Simulation summary

TM gives FeCu3S4 (I-42m) a net magnetic moment μ of 0.38 μB/atom. r2SCAN gives RuUB4 (Cmmm) a maximum first-shell bond length around uranium of 3.120 angstrom. r2SCAN gives luzonite Cu3AsS4 (pressurized to 4.5 GPa) a lattice parameter a of 5.174 angstrom, a lattice parameter c of 10.30 angstrom, a ρ_calc of 4.741 g/cm³, a ⟨dNN⟩ of 2.232 angstrom, a shortest bond length from S to its first coordination sphere of 2.226 angstrom and a maximum first-shell bond length around sulfur of 2.258 angstrom. Measurements on Cu3AsS4 (I-42m) at ambient pressure find a = 5.289 Å. Measurements on Cu3AsS4 (luzonite, I-42m) at ambient pressure find a density of 4.4 g/cm³. PBEsol predicts that NpAsS (P4/nmm) ((001) biaxial strain, ε = +1.5%) has a theoretical band-gap energy of 0.00 eV. PET-OMAD-S (machine-learned potential) predicts that GaZn4Pt2Si (P-6m2) has a VRH shear modulus G of 42.24 GPa, a polycrystalline Young's modulus (Hill) of 114.5 GPa, a single-crystal elastic constant C11 of 219.3 GPa, a single-crystal elastic constant C12 of 138.0 GPa, a single-crystal elastic constant C13 of 65.00 GPa and a single-crystal elastic constant C33 of 221.5 GPa. HSE03+SOC gives In2Ni4Au3 (C2/m) a theoretical band-gap energy of 0.00 eV. HSE06 predicts that PdAuGa2 (P4/mmm) has a frequency of the lowest Γ-point optical mode (negative values denote imaginary frequencies) of 42.86 cm⁻¹. PBEsol predicts that CuAlCo2 (P4mm) has a K0 of 179 GPa.